At the DFT (r2SCAN) level, a Ga atom (bonded to 5 O; 3.65 Å from the defect) at an O vacancy holding one H (charge +1; as H on metal; the missing O was bonded to 3 Ga; nearest metals Ga at 1.5 Å, Ga at 1.9 Å, Ga at 3.4 Å, Ga at 3.6 Å and Ga at 3.6 Å) in amorphous In-Ga-O with In:Ga = 1:5 (remark: such values missed their lab check; a learned potential made the glass; includes a lasting rearrangement of the glass) shows a ⁷¹Ga C_Q of 17.7 MHz and an EFG asymmetry parameter η of 0.35.